Task: estimate the DFT (PBE) result for WCrGa8 in C2/m.
Answer: magnetization M 0.17 μB per atom